Relaxed structures from a DFT study of interstitial O near the interface of HfO2/SiO2 on Si(110)

They can include metastable forms and reference structures, such as a clean host or a free molecule. Learned potentials proposed many of the starting structures, and made any amorphous part.

A periodic cell (H4Hf34O131Si122, charge +2), relaxed in r2SCAN:
291
Lattice="10.8885 0 0 0 11.549 0 -0.6497 0.8591 35.8661" pbc="T T T"
Si 2.387 5.828 0.135
Si 8.008 5.972 0.238
Si 6.681 7.945 0.226
Si 2.537 9.845 0.22
Si 6.736 3.938 0.323
Si 1.159 7.895 0.298
Si 7.879 10.005 0.306
Si 2.564 2.113 0.427
Si 1.204 0.203 0.536
Si 6.466 0.352 0.493
Si 8.082 2.018 0.488
Si 1.075 3.921 0.494
Si 3.9 5.941 2.057
Si 9.313 5.959 2.247
Si 5.287 7.877 2.155
Si 3.859 9.779 2.206
Si 9.305 9.828 2.241
Si 3.904 2.163 2.343
Si 5.339 4.043 2.256
Si 10.712 7.886 2.268
Si 10.75 0.137 2.433
Si 5.157 0.178 2.376
Si 9.414 2.075 2.393
Si 10.682 4.024 2.414
Si 2.576 5.957 4.09
Si 6.593 7.874 4.135
Si 6.611 0.166 4.218
Si 2.528 2.127 4.242
Si 7.967 2.09 4.235
Si 6.637 4.052 4.214
Si 7.992 5.966 4.19
Si 1.164 7.867 4.198
Si 2.547 9.761 4.183
Si 7.975 9.781 4.185
Si 1.223 0.165 4.291
Si 1.187 4.068 4.28
Si 5.257 0.166 6.128
Si 10.701 0.164 6.146
Si 3.91 2.119 6.143
Si 5.272 4.036 6.129
Si 3.89 5.957 6.075
Si 9.336 5.969 6.129
Si 5.263 7.858 6.075
Si 10.72 7.867 6.141
Si 3.905 9.792 6.119
Si 9.333 9.789 6.126
Si 9.343 2.11 6.162
Si 10.705 4.038 6.193
Si 7.978 5.952 8.046
Si 6.581 7.865 8.014
Si 1.201 11.728 8.02
Si 6.606 11.726 8.048
Si 2.553 2.107 8.061
Si 7.974 2.098 8.086
Si 1.182 4.039 8.122
Si 6.613 4.034 8.066
Si 2.561 5.941 8.051
Si 1.201 7.884 8.058
Si 2.563 9.796 8.068
Si 7.955 9.772 8.05
Si 9.381 5.981 9.937
Si 5.23 7.86 9.946
Si 10.668 11.695 9.851
Si 3.872 2.119 10.017
Si 9.364 2.102 10.002
Si 5.284 4.007 10.016
Si 10.692 4.024 10.046
Si 3.877 5.913 10.029
Si -0.146 7.889 9.984
Si 3.892 9.812 10.038
Si 9.33 9.795 9.966
Si 5.258 11.727 9.966
Si 6.718 7.88 11.741
Si 1.077 11.69 11.74
Si 2.317 2.11 11.81
Si 6.795 4.013 11.846
Si 8.07 5.97 11.85
Si 6.7 11.761 11.818
Si 2.423 5.873 11.926
Si 1.211 7.875 11.915
Si 8.107 2.062 11.991
Si 2.533 9.829 11.998
Si 8.073 9.803 11.962
Si 0.954 4.021 12.118
Si 5.239 0.458 13.584
Si 3.742 2.209 13.586
Si 5.282 3.955 13.557
Si 5.523 8.215 13.674
Si -0.112 11.745 13.72
Si 3.756 5.7 13.833
Si -0.077 7.783 13.847
Si 4.114 10.028 13.786
Si 9.26 6.009 13.854
Si 9.53 9.728 13.906
Si 9.212 1.921 14.134
Si 10.426 3.995 14.187
O 4.528 7.06 14.229
O 1.26 0.371 14.658
H 5.885 0.876 14.834
O 6.598 8.527 14.822
H 8.262 6.198 14.942
O 3.272 2.466 15.161
O 5.498 3.881 15.221
O 3.152 5.081 15.225
O 0.869 7.79 15.211
O 8.242 1.55 15.42
O 8.882 9.465 15.397
O 3.959 9.724 15.395
O 0.238 4.219 15.67
Si 3.968 3.792 15.88
Si 7.367 9.343 15.981
O 6.87 10.883 16.09
Si 1.304 11.574 16.239
O 0.507 10.171 16.329
Si 0.969 8.643 16.588
Si 7.632 0.659 16.672
Si 3.498 9.937 16.924
O 2.757 11.381 16.897
O 0.538 1.166 17.018
Si -0.141 4.506 17.221
O 2.472 8.698 17.182
O 9.393 5.391 17.344
O 7.172 8.542 17.336
O 6.531 1.472 17.548
O 3.955 3.772 17.452
O -0.024 8.076 17.692
O 8.812 11.704 17.65
O 10.412 3.163 18.042
O 1.05 5.277 17.994
O 4.563 9.964 18.133
Si 0.48 1.931 18.426
O 7.048 5.924 18.615
Si 8.635 5.784 18.704
O 1.93 2.316 19.043
Si 6.514 1.833 19.148
O 8.989 7.363 19.135
Hf 6.846 7.958 19.194
Si 10.486 8.031 19.248
O 7.319 3.194 19.361
Hf 3.644 3.726 19.412
Hf 9.118 11.153 19.524
Si 1.25 5.565 19.606
O -0.111 1.01 19.651
O 4.774 7.926 19.665
Si 4.236 9.505 19.686
O 5.01 2.078 19.786
O 2.837 5.594 19.828
O 7.713 9.642 19.88
O 7.257 0.628 19.984
O 0.593 7.008 19.99
O 10.382 9.47 19.978
O 8.997 5.023 20.086
O 2.737 9.833 20.131
O 0.576 4.385 20.472
O 5.031 4.814 20.51
Hf 7.004 4.577 20.748
O 5.236 10.127 20.789
O 6.725 6.756 21.006
Hf 1.615 1.465 21.099
O 2.998 2.974 21.17
Hf 4.504 6.669 21.444
O 9.041 11.314 21.546
Hf 6.92 10.782 21.64
O 3.188 12.045 21.813
Hf 10.105 4.681 21.931
Hf 4.598 2.122 22.023
O 3.095 7.986 22.019
O 0.73 11.213 22.002
O 6.395 3.085 22.071
O 9.566 7.463 22.09
Hf 10.013 9.452 22.247
Hf 2.503 10.013 22.16
O 8.085 5.051 22.537
O 7.813 9.227 22.603
O 5.668 12.027 22.646
O 9.452 2.895 22.689
O 1.02 2.18 22.841
O 3.413 5.593 22.801
Hf 7.756 7.148 22.821
O 0.534 5.559 22.997
O 0.96 8.8 22.963
O 5.621 7.418 23.107
Hf 10.142 0.902 23.251
Hf 1.79 6.993 23.466
O 3.761 2.911 23.746
Hf 7.588 2.93 23.761
O 3.798 10.032 23.773
O 8.237 0.995 23.898
O 9.798 10.508 23.905
O 5.989 4.703 24.451
Hf 4.023 4.857 24.549
Hf 4.895 8.506 24.636
O 6.306 10.137 24.631
Hf 4.984 11.689 24.599
O 6.053 1.896 24.802
Hf 1.914 2.313 24.759
O 8.347 6.762 24.761
O 3.346 7.135 24.838
O 0.19 1.167 25.025
O 3.14 0.782 25.268
O 2.084 4.297 25.282
O 0.693 6.827 25.366
Hf 8.291 10.548 25.425
O 7.972 3.537 25.655
Hf 7.163 5.464 26.019
O 5.873 7.097 26.008
O 9.75 9.247 26.024
Hf 9.809 7.363 26.13
O 8.871 12.046 26.5
O 4.527 9.253 26.612
Hf 6.462 2.359 26.748
O 3.896 5.433 26.659
O 5.291 11.819 26.652
Hf 1.749 5.695 26.817
O 1.606 2.059 26.893
O 7.387 9.819 27.08
Hf -0.103 12.075 27.059
O 4.409 2.576 27.183
O 8.587 6.159 27.34
Hf 3.264 0.805 27.416
O 6.237 4.294 27.404
O 1.746 10.851 27.384
Hf 4.47 7.352 27.473
O 0.142 4.671 27.571
O 2.46 7.566 27.612
Hf 5.75 10.213 27.934
O -0.103 7.411 27.992
Hf 1.13 9.054 28.261
Hf 4.399 4.19 28.412
O 6.808 1.678 28.541
O -0.418 1.753 28.507
O 2.46 4.574 28.485
O -0.503 10.452 28.472
Hf 1.045 3.053 28.696
Hf 9.777 5.678 28.975
O 4.906 6.066 29.04
O 5.364 8.513 28.959
O 4.306 11.445 29.025
O 2.644 1.846 29.268
O 8.03 11.311 29.647
O 8.255 4.638 29.742
Si 9.488 10.631 29.816
Si 7.309 1.177 29.978
O 0.194 4.334 30.139
O 1.738 8.989 30.08
O 4.698 3.3 30.302
O 9.151 9.161 30.297
Hf 4.112 1.147 30.588
O 8.35 2.201 30.646
Hf 5.355 7.219 30.643
O 9.765 6.744 30.656
O 6.036 0.925 30.938
O -0.482 11.442 30.873
Si 8.173 3.753 31.081
O 7.224 7.496 31.072
Si 8.78 7.889 31.189
O 3.991 8.402 31.395
Si 2.396 8.489 31.485
O 0.421 2.295 31.646
Si 0.048 3.882 31.701
Si 5.193 4.05 31.697
O 4.812 5.592 31.726
O 6.788 3.907 31.899
O 1.794 7.033 31.882
Si -0.23 0.874 32.108
O 9.392 4.082 32.129
O 3.276 11.774 32.12
O 1.103 4.641 32.67
O 9.011 8.349 32.734
O 1.981 9.49 32.682
O 4.416 3.085 32.788
O 9.266 1.089 32.909
Si 1.294 6.186 33.144
Si 2.264 11.017 33.118
O 0.837 11.768 33.125
O -0.158 6.629 33.684
Si 9.579 7.676 34.054
Si 4.331 3.033 34.403
O 2.287 6.393 34.449
Si 8.931 1.13 34.467
O 2.747 10.94 34.693
O 8.108 2.471 34.894
O 2.787 3.041 34.895
O 5.083 4.378 34.944
O 8.415 6.872 34.854
H 5.117 8.769 34.912
O 8.143 11.311 34.872
O 5.006 1.665 34.981
O 10.219 8.827 35.009
O -0.561 1.232 35.242
H -0.535 4.586 35.239

A periodic cell (H4Hf34O131Si122, charge +1, net moment 1 μB), relaxed in r2SCAN:
291
Lattice="10.8885 0 0 0 11.549 0 -0.6497 0.8591 35.8661" pbc="T T T"
Si 2.386 5.835 0.146
Si 8.006 5.977 0.244
Si 6.689 7.95 0.233
Si 2.533 9.848 0.23
Si 6.742 3.941 0.324
Si 1.166 7.895 0.304
Si 7.883 10.01 0.311
Si 2.566 2.116 0.436
Si 1.211 0.206 0.54
Si 6.474 0.353 0.497
Si 8.082 2.024 0.493
Si 1.085 3.923 0.503
Si 3.907 5.942 2.062
Si 9.317 5.958 2.249
Si 5.289 7.883 2.16
Si 3.867 9.78 2.209
Si 9.31 9.829 2.245
Si 3.912 2.162 2.348
Si 5.339 4.047 2.255
Si 10.709 7.89 2.269
Si 10.748 0.144 2.433
Si 5.161 0.183 2.377
Si 9.418 2.076 2.394
Si 10.68 4.03 2.417
Si 2.575 5.961 4.094
Si 6.598 7.872 4.139
Si 6.619 0.164 4.218
Si 2.528 2.133 4.243
Si 7.969 2.094 4.236
Si 6.642 4.051 4.212
Si 7.993 5.971 4.191
Si 1.168 7.868 4.197
Si 2.548 9.767 4.184
Si 7.977 9.783 4.189
Si 1.227 0.165 4.288
Si 1.188 4.067 4.28
Si 5.259 0.17 6.124
Si 10.704 0.167 6.145
Si 3.915 2.117 6.139
Si 5.272 4.039 6.126
Si 3.894 5.957 6.076
Si 9.34 5.968 6.128
Si 5.264 7.863 6.078
Si 10.723 7.869 6.14
Si 3.911 9.79 6.117
Si 9.338 9.788 6.128
Si 9.347 2.109 6.16
Si 10.707 4.042 6.195
Si 7.976 5.958 8.042
Si 6.584 7.864 8.016
Si 1.207 11.725 8.017
Si 6.609 11.726 8.042
Si 2.558 2.107 8.058
Si 7.974 2.1 8.082
Si 1.19 4.033 8.12
Si 6.616 4.034 8.062
Si 2.564 5.941 8.053
Si 1.208 7.881 8.057
Si 2.567 9.798 8.064
Si 7.956 9.777 8.051
Si 10.673 11.7 9.85
Si 9.387 5.975 9.925
Si 5.232 7.861 9.949
Si 3.878 2.117 10.012
Si 9.367 2.099 9.993
Si 5.288 4.008 10.013
Si 10.692 4.028 10.038
Si 3.883 5.909 10.031
Si -0.148 7.893 9.976
Si 3.898 9.81 10.033
Si 9.336 9.794 9.963
Si 5.261 11.729 9.961
Si 6.72 7.865 11.748
Si 1.09 11.698 11.734
Si 2.329 2.122 11.815
Si 6.802 4.005 11.844
Si 8.075 5.964 11.836
Si 6.703 11.752 11.81
Si 2.428 5.877 11.93
Si 1.215 7.872 11.902
Si 8.108 2.057 11.981
Si 2.529 9.833 11.987
Si 8.067 9.8 11.954
Si 0.958 4.019 12.104
Si 5.232 0.457 13.567
Si 3.768 2.217 13.58
Si 5.29 3.979 13.557
Si 5.515 8.219 13.67
Si -0.11 11.741 13.71
Si 3.77 5.705 13.832
Si 9.268 6.008 13.841
Si -0.077 7.789 13.83
Si 4.115 10.025 13.762
Si 9.529 9.727 13.89
Si 9.222 1.919 14.121
Si 10.429 3.996 14.172
O 4.513 7.079 14.245
O 1.26 0.351 14.662
H 5.906 0.815 14.819
O 6.584 8.535 14.832
H 8.273 6.205 14.932
O 3.285 2.463 15.161
O 5.511 3.877 15.228
O 3.161 5.083 15.228
O 0.863 7.801 15.205
O 8.255 1.551 15.42
O 8.881 9.475 15.389
O 3.944 9.748 15.383
O 0.237 4.213 15.669
Si 3.978 3.79 15.869
Si 7.37 9.346 15.973
O 6.875 10.883 16.122
Si 1.299 11.572 16.241
O 0.495 10.175 16.362
Si 0.968 8.644 16.582
Si 7.641 0.668 16.666
Si 3.495 9.941 16.909
O 2.746 11.381 16.918
O 0.538 1.174 17.016
Si -0.137 4.504 17.212
O 2.473 8.698 17.175
O 9.398 5.394 17.349
O 7.187 8.539 17.335
O 3.96 3.773 17.45
O 6.541 1.484 17.549
O -0.014 8.063 17.693
O 8.818 11.723 17.66
O 1.053 5.271 17.997
O 10.413 3.169 18.051
O 4.562 9.959 18.123
Si 0.481 1.934 18.421
O 7.053 5.921 18.624
Si 8.642 5.784 18.706
O 1.932 2.32 19.043
Si 6.522 1.837 19.145
O 8.992 7.364 19.14
Hf 6.851 7.962 19.18
Si 10.492 8.029 19.245
O 7.328 3.194 19.372
Hf 3.645 3.726 19.398
Hf 9.124 11.156 19.518
Si 1.252 5.562 19.605
O -0.104 1.013 19.653
O 4.778 7.927 19.664
Si 4.236 9.505 19.674
O 5.016 2.081 19.786
O 2.839 5.595 19.831
O 7.715 9.644 19.881
O 7.261 0.63 19.985
O 0.592 7.003 19.996
O 10.386 9.468 19.978
O 9.001 5.028 20.093
O 2.737 9.829 20.127
O 0.581 4.384 20.479
O 5.032 4.814 20.507
Hf 7.006 4.582 20.747
O 5.232 10.133 20.779
O 6.723 6.757 21.009
Hf 1.617 1.471 21.093
O 3.001 2.976 21.168
Hf 4.505 6.668 21.434
O 9.043 11.316 21.546
Hf 6.919 10.782 21.628
O 3.189 12.046 21.806
Hf 10.106 4.682 21.93
Hf 4.6 2.123 22.014
O 3.096 7.986 22.017
O 0.732 11.215 22.001
O 6.394 3.088 22.074
O 9.565 7.466 22.094
Hf 10.012 9.454 22.244
Hf 2.503 10.014 22.151
O 8.085 5.052 22.54
O 7.811 9.23 22.604
O 5.67 12.027 22.643
O 9.452 2.895 22.689
O 1.021 2.181 22.84
O 3.413 5.594 22.8
Hf 7.753 7.151 22.818
O 0.533 5.562 22.998
O 0.961 8.802 22.958
O 5.619 7.421 23.107
Hf 10.143 0.902 23.246
Hf 1.791 6.996 23.462
O 3.761 2.91 23.744
Hf 7.588 2.931 23.76
O 3.797 10.035 23.768
O 8.239 0.996 23.899
O 9.801 10.509 23.904
O 5.987 4.703 24.452
Hf 4.02 4.855 24.545
Hf 4.892 8.508 24.633
O 6.303 10.139 24.631
Hf 4.982 11.691 24.595
O 6.054 1.896 24.801
Hf 1.914 2.312 24.757
O 8.344 6.761 24.76
O 3.343 7.14 24.837
O 0.19 1.166 25.023
O 3.139 0.782 25.267
O 2.082 4.296 25.28
O 0.692 6.827 25.365
Hf 8.289 10.551 25.42
O 7.969 3.539 25.655
Hf 7.159 5.466 26.019
O 5.871 7.1 26.007
O 9.743 9.244 26.019
Hf 9.807 7.361 26.128
O 8.872 12.046 26.497
O 4.523 9.256 26.61
O 5.288 11.822 26.65
Hf 6.456 2.361 26.747
O 3.893 5.434 26.657
Hf 1.747 5.694 26.815
O 1.605 2.06 26.893
O 7.383 9.825 27.076
Hf -0.103 12.078 27.057
O 4.406 2.579 27.183
O 8.585 6.159 27.338
Hf 3.263 0.806 27.418
O 6.235 4.296 27.405
O 1.744 10.852 27.384
Hf 4.466 7.355 27.47
O 0.142 4.672 27.57
O 2.456 7.567 27.61
Hf 5.747 10.215 27.933
O -0.107 7.413 27.99
Hf 1.125 9.054 28.262
Hf 4.398 4.192 28.416
O 6.808 1.678 28.538
O -0.423 1.758 28.501
O 2.458 4.573 28.484
O -0.506 10.456 28.47
Hf 1.042 3.053 28.702
Hf 9.774 5.678 28.978
O 4.902 6.069 29.037
O 5.363 8.514 28.954
O 4.304 11.448 29.024
O 2.641 1.845 29.269
O 8.025 11.308 29.642
O 8.253 4.635 29.738
Si 9.486 10.634 29.816
Si 7.306 1.176 29.976
O 0.191 4.34 30.137
O 1.733 8.984 30.078
O 4.694 3.301 30.303
O 9.157 9.163 30.297
Hf 4.108 1.149 30.595
O 8.347 2.2 30.64
Hf 5.352 7.219 30.644
O 9.757 6.747 30.652
O 6.034 0.923 30.934
O -0.488 11.452 30.867
Si 8.171 3.752 31.08
O 7.221 7.505 31.063
Si 8.778 7.894 31.194
O 3.987 8.404 31.385
Si 2.391 8.487 31.486
O 0.417 2.298 31.633
Si 0.048 3.885 31.702
Si 5.19 4.048 31.704
O 4.813 5.592 31.721
O 6.786 3.906 31.894
O 1.795 7.03 31.881
Si -0.234 0.879 32.11
O 9.391 4.084 32.123
O 3.277 11.767 32.117
O 1.105 4.643 32.664
O 9.007 8.352 32.735
O 1.978 9.492 32.676
O 4.413 3.082 32.789
O 9.266 1.095 32.911
Si 2.264 11.015 33.125
O 0.84 11.771 33.112
Si 1.291 6.188 33.15
O -0.17 6.627 33.662
Si 9.578 7.679 34.06
Si 4.334 3.035 34.413
O 2.279 6.399 34.449
Si 8.939 1.134 34.477
O 2.743 10.937 34.692
O 8.113 2.474 34.896
O 2.789 3.042 34.897
O 5.089 4.384 34.935
O 8.413 6.876 34.853
H 5.126 8.778 34.916
O 8.157 11.311 34.877
O 5.013 1.667 34.979
O 10.233 8.829 35
O -0.543 1.244 35.229
H -0.519 4.6 35.241

A periodic cell (H4Hf34O131Si122, charge -1, net moment 1 μB), relaxed in r2SCAN:
291
Lattice="10.8885 0 0 0 11.549 0 -0.6497 0.8591 35.8661" pbc="T T T"
Si 2.409 5.843 0.153
Si 6.718 7.958 0.248
Si 2.552 9.855 0.237
Si 6.763 3.947 0.335
Si 8.028 5.983 0.262
Si 1.187 7.9 0.306
Si 7.91 10.021 0.326
Si 1.234 0.215 0.548
Si 6.5 0.362 0.505
Si 8.104 2.035 0.504
Si 2.591 2.122 0.452
Si 1.114 3.93 0.515
Si 3.933 5.948 2.067
Si 5.313 7.893 2.173
Si 3.892 9.786 2.211
Si 5.362 4.054 2.263
Si 9.344 5.963 2.257
Si 10.734 7.898 2.27
Si 9.337 9.835 2.255
Si 5.187 0.191 2.382
Si 10.774 0.153 2.442
Si 9.444 2.083 2.401
Si 3.938 2.165 2.36
Si 10.705 4.039 2.425
Si 2.603 5.969 4.103
Si 6.65 0.169 4.222
Si 7.997 2.102 4.244
Si 6.669 4.054 4.218
Si 8.018 5.978 4.197
Si 1.199 7.873 4.195
Si 6.626 7.875 4.153
Si 2.578 9.776 4.189
Si 8.004 9.79 4.199
Si 1.257 0.169 4.296
Si 2.554 2.142 4.255
Si 1.216 4.073 4.288
Si 5.292 0.181 6.129
Si 3.945 2.119 6.147
Si 5.3 4.045 6.133
Si 3.925 5.96 6.089
Si 9.37 5.97 6.127
Si 5.294 7.871 6.095
Si 10.753 7.874 6.134
Si 3.947 9.794 6.119
Si 9.372 9.792 6.133
Si 10.737 0.175 6.158
Si 9.381 2.113 6.164
Si 10.737 4.051 6.205
Si 8.006 5.965 8.041
Si 1.24 7.881 8.045
Si 6.625 7.869 8.032
Si 1.241 11.722 8.033
Si 6.65 11.735 8.041
Si 2.588 2.115 8.068
Si 8.018 2.112 8.091
Si 1.218 4.03 8.13
Si 6.653 4.034 8.065
Si 2.593 5.942 8.065
Si 2.598 9.797 8.059
Si 7.99 9.79 8.054
Si 9.443 5.974 9.907
Si -0.174 11.708 9.876
Si 5.272 11.731 9.939
Si 3.912 2.118 10.018
Si 9.414 2.099 10.004
Si 5.334 4.015 10.018
Si 3.926 5.908 10.041
Si -0.121 7.906 9.951
Si 5.265 7.857 9.961
Si 3.929 9.807 10.024
Si 9.361 9.798 9.97
Si -0.141 4.042 10.07
Si 2.389 2.146 11.845
Si 6.891 3.999 11.838
Si 8.108 5.974 11.78
Si 6.722 7.847 11.806
Si 1.281 7.868 11.833
Si 1.13 11.714 11.772
Si 6.65 11.738 11.813
Si 8.026 9.809 11.926
Si 8.098 2.004 11.953
Si 2.541 5.911 11.991
Si 2.549 9.838 11.964
Si 1.033 4.024 12.131
Si 5.388 4.083 13.545
Si 5.162 0.411 13.586
Si 3.851 2.319 13.601
Si 5.381 7.982 13.696
Si -0.143 11.689 13.72
Si 4.067 5.981 13.808
Si 0.035 7.909 13.77
Si 9.468 9.69 13.821
Si 4.106 9.906 13.769
Si 9.181 1.839 14.074
Si 10.49 3.812 14.179
Si 9.813 6.031 14.578
O 1.198 11.831 14.711
H 5.934 0.675 14.8
H 8.366 6.277 14.854
O 6.367 8.316 14.963
O 3.313 2.745 15.132
O 1.049 8.248 15.06
O 5.639 3.94 15.212
O 3.5 5.442 15.291
O 8.749 9.338 15.274
O 8.212 1.446 15.376
O 3.912 9.723 15.403
O 0.253 3.636 15.69
Si 4.11 4.005 15.859
O -0.111 6.005 15.901
Si 7.273 9.223 15.942
O 6.829 10.779 16.129
Si 1.241 11.607 16.307
Si 7.597 0.584 16.631
Si 0.943 8.734 16.593
O 0.393 10.263 16.591
Si 3.465 9.978 16.917
O 2.732 11.424 16.903
Si -0.143 4.666 16.987
O 0.517 1.229 17.06
O 2.429 8.768 17.249
O 4.057 3.909 17.448
O 9.175 5.157 17.392
O 7.18 8.483 17.358
O 6.525 1.434 17.529
O -0.044 8.049 17.648
O 8.775 11.658 17.639
O 1.042 5.305 17.991
O 10.486 3.335 18.068
O 4.55 9.988 18.124
Si 0.457 2.072 18.408
Si 8.586 5.692 18.73
O 6.989 5.883 18.739
O 1.949 2.352 19.044
Si 6.504 1.825 19.115
O 8.975 7.298 19.119
Hf 6.863 7.942 19.195
Si 10.464 8.002 19.195
O 7.279 3.195 19.372
Hf 3.611 3.745 19.361
Hf 9.158 11.177 19.489
Si 1.22 5.566 19.574
O -0.131 1.107 19.651
O 4.769 7.927 19.663
Si 4.226 9.504 19.659
O 4.992 2.065 19.765
O 2.817 5.603 19.847
O 10.352 9.445 19.947
O 7.717 9.642 19.889
O 7.264 0.634 19.968
O 0.571 7.015 19.991
O 2.726 9.817 20.125
O 8.957 5.017 20.167
O 0.574 4.415 20.519
O 4.99 4.785 20.555
Hf 6.972 4.573 20.768
O 5.214 10.136 20.77
Hf 1.601 1.502 21.059
O 6.672 6.747 21.059
O 2.987 2.988 21.171
Hf 4.466 6.655 21.409
O 9.037 11.312 21.534
Hf 6.915 10.779 21.585
O 3.167 12.049 21.78
Hf 10.086 4.689 21.942
Hf 4.586 2.111 21.962
O 3.075 7.986 22.03
O 0.714 11.219 21.974
O 6.384 3.061 22.087
O 9.52 7.45 22.101
Hf 2.475 10.022 22.126
Hf 9.978 9.434 22.211
O 8.049 5.035 22.593
O 7.78 9.231 22.608
O 5.658 12.02 22.629
O 9.438 2.886 22.695
O 1.005 2.177 22.834
O 3.377 5.6 22.812
Hf 7.711 7.145 22.834
O 0.928 8.802 22.938
O 0.496 5.582 23.036
O 5.578 7.412 23.132
Hf 10.133 0.886 23.215
Hf 1.769 7.006 23.457
O 3.752 2.897 23.736
Hf 7.584 2.931 23.756
O 3.769 10.046 23.758
O 8.234 0.983 23.906
O 9.784 10.494 23.882
O 5.964 4.7 24.469
Hf 3.998 4.832 24.526
Hf 4.847 8.515 24.62
O 6.27 10.142 24.642
Hf 4.967 11.697 24.567
Hf 1.897 2.301 24.732
O 6.053 1.89 24.808
O 8.318 6.776 24.784
O 3.299 7.153 24.863
O 0.182 1.141 25.009
O 3.122 0.779 25.26
O 2.062 4.284 25.273
O 0.66 6.838 25.389
Hf 8.274 10.569 25.386
O 7.954 3.541 25.663
Hf 7.138 5.471 26.02
O 5.851 7.103 26.014
O 9.731 9.269 26.022
Hf 9.778 7.384 26.141
O 8.857 12.049 26.492
O 3.879 5.424 26.649
O 4.487 9.253 26.613
O 5.255 11.82 26.64
Hf 6.448 2.363 26.743
Hf 1.737 5.689 26.791
O 1.588 2.058 26.883
Hf -0.12 12.073 27.041
O 7.368 9.84 27.06
O 4.395 2.576 27.187
Hf 3.249 0.804 27.401
O 6.224 4.293 27.416
O 8.564 6.164 27.351
O 1.731 10.848 27.377
Hf 4.444 7.352 27.46
O 0.127 4.684 27.566
O 2.428 7.554 27.618
Hf 5.726 10.216 27.908
O -0.152 7.443 28.015
Hf 1.113 9.054 28.262
Hf 4.382 4.193 28.409
O 6.806 1.652 28.526
O -0.439 1.759 28.486
O 2.442 4.571 28.475
O -0.512 10.463 28.473
Hf 1.028 3.051 28.686
O 5.354 8.513 28.942
Hf 9.765 5.688 28.974
O 4.883 6.071 29.033
O 4.289 11.447 29.018
O 2.624 1.848 29.265
O 8.247 4.637 29.737
O 8.027 11.301 29.667
Si 9.493 10.639 29.826
Si 7.301 1.169 29.971
O 0.184 4.338 30.13
O 1.733 8.991 30.077
O 4.684 3.304 30.303
O 9.184 9.166 30.315
Hf 4.098 1.15 30.581
O 8.339 2.2 30.634
Hf 5.352 7.226 30.629
O 9.748 6.739 30.665
O 6.024 0.927 30.926
O -0.478 11.463 30.869
Si 8.169 3.751 31.076
O 7.22 7.526 31.051
Si 8.78 7.898 31.202
O 3.989 8.409 31.38
Si 2.394 8.491 31.483
O 0.424 2.304 31.636
Si 0.049 3.89 31.696
Si 5.188 4.051 31.702
O 4.821 5.598 31.712
O 6.785 3.905 31.89
O 1.801 7.032 31.876
Si -0.226 0.885 32.115
O 9.39 4.08 32.119
O 3.279 11.768 32.109
O 1.108 4.649 32.654
O 8.997 8.35 32.746
O 1.984 9.494 32.674
O 4.418 3.095 32.797
O 9.276 1.102 32.916
Si 1.297 6.191 33.149
Si 2.273 11.018 33.127
O 0.849 11.773 33.11
O -0.167 6.63 33.647
Si 9.589 7.681 34.068
Si 4.356 3.045 34.424
O 2.286 6.404 34.443
Si 8.962 1.145 34.489
O 2.758 10.941 34.688
O 8.135 2.484 34.901
O 2.812 3.048 34.907
O 5.114 4.395 34.936
O 8.434 6.875 34.864
H 5.161 8.789 34.926
O 8.189 11.319 34.888
O 5.043 1.677 34.979
O -0.629 8.833 34.991
O -0.511 1.263 35.224
H -0.482 4.612 35.243
